First-principles data

With DFT (r2SCAN), we obtain for a (11-20) slab of rhombohedral CGeSi2 (R3m) (8.4 Å film) a work function of 4.64 eV. With DFT (LDA), we obtain for a sheet of monoclinic HfS4Zr (P2/m) (2 layers) an electron affinity of 5.61 eV. With DFT (LDA), we obtain for a sheet of Ge2HSn2 (with Br for the outermost H) (remark: doubtful) a work function of 5.79 eV. Calculations on TiNbO4 (P-421m) with SevenNet-l3i5 (machine-learned potential) yield a volume of 11.5 Å³/atom. With vdW-DF-cx, we obtain for a sheet of α-SnO (P4/nmm) (2 layers) a cleavage energy of 0.56 J/m2. With DFT (LDA), we obtain for a (001) slab of tetragonal Br2Na4O (I4/mmm) (7.3 Å film) a mean distance to the nearest neighbour of 2.459 Å, a distance between the film's outermost nuclei of 4.466 Å and a shortest distance between two atoms of 2.197 Å. Calculations on trigonal Ge2Si (P3m1) with DFT (r2SCAN) yield a computed widest gap near the Fermi level of 0.593 eV and a computed gap between filled and empty levels of 0.593 eV. Calculations on tetragonal N2NbTi (P4/mmm) with DFT (LDA) yield a computed band gap of 0.00 eV. As measured, SiO2 (amorphous) has an electron affinity of 0.9 eV (300 K, approximate). Calculations on the (0001) surface of α-quartz SiO2 (P3221) (9.1 Å film) with DFT-PBEsol yield an electron affinity of 4.66 eV. Calculations on orthorhombic AgAl4NiPt2 (Amm2) with DFT-PBE yield a volume of 14.5 Å³/atom. With DFT-PBEsol, we obtain for the (10-10) surface of wurtzite AlP (P63mc) (13.4 Å film) an ionization energy of 5.70 eV. With r²SCAN+rVV10, we obtain for hexagonal MoSeTe (P6_3mc) a computed smallest direct gap of 1.304 eV. Calculations on Hg substituting for In (Hg_In) (site 1 of 3) in rhombohedral AlIn3S6 (R3) (1 in 9) with DFT (r2SCAN) (remark: doubtful: the moment doesn't fit the electron count, so bands are partly filled on this k-mesh) yield a net spin moment of the cell of 0.767 μB and a largest spin moment on one atom of 0.127 μB. Calculations on the (001) surface of NbIrSi (Pnma) (3.6 Å film) with DFT (LDA) yield a density of states within about 0.2 eV of the Fermi level of 0.926 states/eV per atom. Calculations on monoclinic MgO6Zn5 (Cm) with SevenNet-0 (machine-learned potential) yield an energy of formation of -1.67 eV/atom. Calculations on orthorhombic CGe2Si2Sn (Imm2) with DFT-PBE yield a lattice constant a of 3.840 Å, a lattice constant b of 11.32 Å, a lattice constant c of 5.426 Å, a density of 4.675 g/cm³, a mean distance to the nearest neighbour of 2.136 Å and a shortest distance between two atoms of 1.898 Å.